DFT-r2SCAN predicts that an O atom (bonded to 2 In and 1 Zn; 3.58 Å from the defect) at an O vacancy holding one H (charge +1; as H on metal; the missing O was bonded to 3 In; nearest metals In at 1.8 Å, In at 2.1 Å, In at 3.5 Å, In at 3.6 Å and In at 3.6 Å) in indium zinc oxide (amorphous, 2 In per 1 Zn) (remark: such values missed their lab check; a learned potential made the glass; includes a lasting rearrangement of the glass) has a ¹⁷O quadrupolar coupling constant C_Q of 5.21 MHz and an EFG tensor asymmetry of 0.43.
r²SCAN+rVV10//rev-vdW-DF2 predicts that the Langmuir–Hinshelwood step H<sub>2</sub>O* + Cl* → HCl* + OH* on the Al-terminated (110) face of γ-TiAl (remark: the same calculation in rev-vdW-DF2 missed its lab check; a lower minimum lies just before the saddle; the slab's lower magnetic state isn't used) has an activation energy relative to the separately adsorbed reactants of 0.63 eV.
DFT-r2SCAN predicts that Sc replacing W at the coherent twin interface with (112) twin plane in wolfram (W) [Im-3m] has a net atomic charge of Sc from Bader analysis, site nearest the fault plane of 1.43 e, a nearest-neighbor distance of Sc on the site nearest the fault plane of 2.794 angstrom, a Bader charge on Sc in the bulk-like region far from the fault of 1.40 e, a distance between Sc and its closest neighboring atom, far from the fault of 2.785 angstrom and a relaxation volume at a bulk-like site far from the fault plane of 2.5 Å³.
r²SCAN-D4//ωB97X-D3(BJ) gives the gas-phase dissociative electron attachment e⁻ + Ga(OMe)3 → Ga(OMe)2⁻ + OCH3 (remark: not checked against measurements) a thermochemical reaction threshold ΔE(0 K) of 1.31 eV.
HSE06 on r²SCAN geometries predicts that SnO<sub>2</sub> (tetragonal, P42/mnm) with 3.12% Ge occupancy of the Sn site (8.6×10²⁰ cm⁻³) (periodic array of neutral dopants, at the undoped r2SCAN lattice, no spin-orbit coupling) (remark: not checked against measurements) has an E<sub>V</sub>(doped) − E<sub>V</sub>(undoped) with the host cores aligned of 0.043 eV, a band-unfolding weight of the VBM state of 97 %, a Ge contribution to the valence band maximum of 0.0 %, a ΔE<sub>C</sub> on doping (host-core aligned) of -0.059 eV, a conduction-band-edge spectral weight after doping of 99 % and a proportion of the CBM wavefunction residing on Ge of 2.2 %.
DFT-r2SCAN predicts that a Zn atom (bonded to 4 O at 1.92 to 1.95 Å) in a-InGaZnO<sub>4</sub> cooled at a rate of 3 × 10¹² K/s (defect-free, quenched sample 5) (remark: such values missed their lab check; a learned potential made the glass) has a ⁶⁷Zn NMR quadrupolar coupling parameter C_Q of 12.3 MHz and an EFG tensor asymmetry of 0.54.
detailed balance with unit sticking on r²SCAN+rVV10//rev-vdW-DF2 gives adsorbed SiI<sub>3</sub>N(CH<sub>3</sub>)<sub>2</sub> on the silicon-terminated (210) surface of TiSi (indexed with b < c < a) (remark: the same calculation in rev-vdW-DF2 missed its lab check on binding energies) a log10(k<sub>d</sub>/s⁻¹) for desorption at 200 °C of 4.9, a log10(k<sub>d</sub>/s⁻¹) for desorption at 300 °C of 7.2 and a log10(k<sub>d</sub>/s⁻¹) for desorption at 400 °C of 8.8.
LC-ωPBE-D3(BJ)/SMD//B3LYP-D4 predicts that Si-N bond scission by aqueous HCl in Si(NH<sub>2</sub>)<sub>3</sub>-N(SiH<sub>3</sub>)<sub>2</sub> (a model cluster for Si3N4) (3 further explicit waters, etchant at 1 mol/L, its parts already together, direct path with no adduct) (remark: this method missed its lab check) has a relative Gibbs energy of the pre-reactive complex (25 °C, separated reactants as zero) of -29.9 kJ mol⁻¹, a free energy of activation (ΔG‡) measured from the separate reactants for replacing the Si-N bond with Si-Cl at 25 °C of 54.8 kJ mol⁻¹ and a relative Gibbs energy of the post-reaction complex (25 °C, separated reactants as zero) of -40.6 kJ mol⁻¹.
PBEsol on r²SCAN+rVV10 geometries predicts that rock-salt MgO ((111) film at 0% biaxial strain, space group Fm-3m, pseudocubic axes a ≤ b ≤ c) (remark: not checked against measurements) has an average BEC of Mg along a of 1.96 e, a mean magnesium dynamical effective charge along the b axis of 1.96 e, a mean Z*<sub>cc</sub>(Mg) of 1.96 e, an average BEC of O along a of -1.96 e, a mean oxygen dynamical effective charge along the b axis of -1.96 e and a mean Z*<sub>cc</sub>(O) of -1.96 e.
DFT-HSE06 gives an O vacancy with added H near the interface of amorphous SiO2 on amorphous InGaZnO4 (model 2) (1.3 Å into the amorphous InGaZnO4 from interface 2) (remark: one site in one model; one charge is only metastable; the glass itself may hold the carrier; the passivant doesn't stay bonded at the defect; its depth differs with its charge; this method missed its lab check) a trap energy E<sub>T</sub> − E<sub>V</sub> for the +3/+1 transition, with respect to the a-InGaZnO<sub>4</sub> valence band of 3.09 eV.
scalar-relativistic r²SCAN predicts that an isolated pair of neutral Fe and Rh atoms (lowest electronic state found, spin-unrestricted) has a N<sub>α</sub> − N<sub>β</sub> at R = 2 Å of 5.
DFT-r2SCAN predicts that wurtzite GaN with Lu on 33.3% of the cation sites ((0001) film at -1% biaxial strain, one quasi-random Ga32Lu16N48 cell, single domain) (remark: not checked against measurements) has a stress-form piezoelectric constant (e33) of 1.36 C/m², a stress-form piezoelectric constant (e31) of -0.57 C/m², a stress-form piezoelectric constant (e15) of -0.33 C/m² and an effective piezoelectric stress coefficient e<sub>31</sub>,f of a clamped film of -1.25 C/m².